DFT results

| formula | case | method | remark | result |
|---|---|---|---|---|
| a free-standing (112) film of 8 cation layers cut from tetragonal (P42/nmc) HfO2 | indexed on a 3.6 × 3.6 × 5.2 Å cell, with 3 × (O replaced by NH) on each face per 36 Å² cell | one-shot HSE06 on r²SCAN+rVV10 orbitals and geometries | not checked against measurements; the bare film is only metastable | surface functionalization energy per O replaced by NH (from the bare film, reactant NH3, byproduct H2O, negative if downhill) 0.725 eV |
| a free-standing (011) film of 6 cation layers cut from polar orthorhombic (Pca21) Hf0.5Zr0.5O2 | polar axis c, Hf and Zr in alternate planes, 1×2 cell, with 1 × (O²⁻ added on the positive face and O²⁻ taken off on the negative face) per 75 Å² cell | PBEsol on r²SCAN+rVV10 geometries | not checked against measurements; the bare film is only metastable | energy change relative to the bare film per pair of surface charges added (negative = favorable) -2.195 eV |
| a free-standing (100) film of 6 cation layers cut from polar orthorhombic (Pca21) ZrO2 | polar axis c, with 4 H2O taken up on each face per 26 Å² cell | LDA on r²SCAN+rVV10 geometries | the same calculation in r2SCAN+rVV10 missed its lab check; the bare film is only metastable | adsorption energy per H2O relative to the bare film (negative if favorable) -1.411 eV |